Simulation summary

| Compound | Symmetry | Theory | ΔH_f [eV per atom] |
|---|---|---|---|
| double perovskite Ba₂LuTaO₆ | - | HSE06 hybrid DFT | -3.29 |
| Ag1 Ga1 | Pnma | r2SCAN meta-GGA | 0.07 |
| Fe1 O7 Sr3 Ti1 | I4mm | r2SCAN meta-GGA | -2.91 |
| As4 Cd1 Ga4 S1 | R3m | optB86b-vdW | -0.39 |